Calculated properties

crystal & symmetry & theory & formation energy per atom [eV per atom] \\
\hline
CuAgSn & P6$_3$/mmc & vdW-DF3-opt2 & 0.09 \\
scandium oxyorthosilicate & P-1 & DFT-r2SCAN & -3.55 \\
SrNdPt4 & F-43m & DFT-r2SCAN & -1.04 \\
DyCu4Zn2 & I4/mmm & DFT-r2SCAN & -0.25 \\
niobium germanium carbide MAX phase & P6$_3$/mmc & DFT-r2SCAN & -0.60 \\
RbKCO$_3$ & C2/c & DFT-r2SCAN & -1.91 \\
Mg$_4$CdTe$_5$ & P3m1 & DFT-HSE06 & -0.95 \\
pyrochlore Y$_2$Pt$_2$O$_7$ & - & DFT-r2SCAN & -2.25 \\
Ca$_3$Zn$_2$Ge$_3$ & Cmcm & DFT-r2SCAN & -0.60 \\
Au5Si2 & Cmcm & DFT-r2SCAN & 0.14 \\
SrPtSn$_3$ & I4mm & DFT-r2SCAN & -0.65 \\
BaCd$_2$O$_3$ & Imm2 & r2SCANh & -1.76 \\